DFT results

α-cristobalite SiO2(101) with 4.9 single silanols per nm², band of the bend of OH bonded to Si (mixed with the Si-O stretch of OH bonded to Si; one mode per cell) at the reacting site before the step O-HfBr3* + H2S → O-HfBr2(SH)* + HBr (earlier: HfBr4 binds at O-H and loses Br as HBr), 1.6 nm² cell
functional: PBEsol
remark: such values missed their lab check in r2SCAN+rVV10
vibrational frequency in the harmonic approximation: 900 cm⁻¹